orthorhombic CaAg2SnSe4 (I222, No. 23) / r²SCAN+rVV10 and r²SCAN / largest longitudinal piezoelectric stress constant: 0.51 C/m2 / magnitude of the hydrostatic piezoelectric coefficient d_h: 0.0 pC/N / maximum k_t²: 4.4 % / maximum effective transverse piezoelectric stress constant of a clamped thin film: 1.27 C/m2 / highest figure of merit for piezoelectric energy harvesting: 8.7 GPa
Cd2Sn2AsP3 (C2), at 300 K / r²SCAN+rVV10 / lattice contribution to the thermal conductivity parallel to a: 12 W/(m·K) / κ_L,b: 11 W/(m·K) / lattice thermal conductivity κ_l in the c direction: 12 W/(m·K)